Calculated properties

Task: estimate the r2SCAN+rVV10 result for Cu1 In1 Mg1 Te3 in Cm.
Answer: formation energy -0.5 eV per atom

Q: What does r2SCAN+U give for Ba2 Hg1 Mn2 O9 Sr2 in P321?
A: The volume is 14 Å³ per atom.